DFT results

formula & symmetry & method & result \\
\hline
CsKRbSb & F$\bar{4}$3m, cubic & PBEsol & G$_{VRH}$ 8.11 GPa; polycrystalline Young's modulus (Hill) 20.25 GPa; elastic constant C$_{11}$ 19.86 GPa; elastic constant C$_{12}$ 10.22 GPa; elastic constant C$_{44}$ 11.49 GPa \\
Hf2InC & R3m & PET-OMAD-S (machine-learned potential) & wavenumber of the lowest-lying optical phonon at the Brillouin zone centre (negative if imaginary) 72.67 cm⁻¹ \\
CuGaIrPt & F$\bar{4}$3m, cubic & PET-OMAD-S (machine-learned potential) & E$_{f}$ -0.3 eV/atom \\
AsS$_{2}$Y$_{3}$ & P$\bar{3}$m1, trigonal & PBEsol & intrinsic resistivity at 300 K 23 μΩ cm \\